r2SCAN+rVV10 gives the reaction Si-O + NH3 → Si-NH2 + H-O of one molecule with one Si-O bond in amorphous Si44O66 (SiOₓ, x = 1.5) (at one 1.64 Å bond picked for a low transition state, with the attacked Si bonded to 3 O and 1 Si, and the leaving O to 2 Si at an angle of 141° to the bond, at the transition state) (remark: the glass is a bond-switching model) a net atomic charge on the attacked Si (Bader) of 2.27 e, a net atomic charge of the leaving O from Bader analysis of -1.52 e, a net Bader charge on the reacting molecule's N of -1.54 e and a QTAIM charge of the transferred H atom of 0.58 e.

r2SCAN+rVV10 gives the reaction Si-N + H2 → Si-H + H-N of one molecule with one Si-N bond in hydrogenated amorphous silicon carbonitride (SiCN:H) with 21% H (modelled as Si46N32C26H28) (at one 1.81 Å bond picked as typical, with the attacked Si bonded to 3 N and 1 C, and the leaving N to 3 Si at angles of 113° and 121° to the bond, at the transition state) (remark: the glass is a bond-switching model; other bonds change too) a net atomic charge on the attacked Si (Bader) of 2.97 e, a net atomic charge of the leaving N from Bader analysis of -2.12 e, a Bader charge of the molecule-derived attacking H of -0.49 e and a QTAIM charge of the transferred H atom of 0.32 e.